Simulation summary

Hf3Ni4Sb4 (I-42m)
functional: r²SCAN
optical dielectric constant calculated with r2SCAN: 17.44

monoclinic AlCaSrSbO₆ (Pc)
functional: r²SCAN
optical dielectric constant calculated with r2SCAN: 3.65

trigonal Al₅GaP₆ (P31m)
functional: r²SCAN
optical dielectric constant calculated with r2SCAN: 7.67

orthorhombic Ga₂BeGeN₄ (Pmn2₁)
functional: r²SCAN
optical dielectric constant calculated with r2SCAN: 5.15

monoclinic TiRb₂O₃ (C2/m)
functional: r²SCAN
optical dielectric constant calculated with r2SCAN: 2.76

monoclinic Mg₃YCa₃LiSeS₇ (Cm)
functional: r²SCAN
optical dielectric constant calculated with r2SCAN: 5.01

tetragonal Bi₂Sr₄Se (I-42d)
functional: r²SCAN
optical dielectric constant calculated with r2SCAN: 8.28

monoclinic TaSrRb₂O₃N (Pc)
functional: r²SCAN
optical dielectric constant calculated with r2SCAN: 3.68

trigonal W₁₂Po₂Se₁₁S₁₁ (P31m)
functional: r²SCAN
optical dielectric constant calculated with r2SCAN: 11.62

trigonal La₂NaNS₂ (P-3m1)
functional: r²SCAN
optical dielectric constant calculated with r2SCAN: 5.95

monoclinic Sb₂O₅ (C2/c)
functional: r²SCAN
optical dielectric constant calculated with r2SCAN: 4.45

monoclinic Zn₂P₂O₇ (C2/c)
functional: r²SCAN
optical dielectric constant calculated with r2SCAN: 2.89

trigonal SnCsIO₆ (P312)
functional: r²SCAN
optical dielectric constant calculated with r2SCAN: 2.82

AuSb3I12Br8Cl24 (P-1)
functional: r²SCAN
optical dielectric constant calculated with r2SCAN: 7.34

monoclinic Y₂Te₂O₇ (P2/c)
functional: r²SCAN
optical dielectric constant calculated with r2SCAN: 4.20

tetragonal Sn₄Cu₄Ti₃ (I-42m)
functional: r²SCAN
optical dielectric constant calculated with r2SCAN: 30.83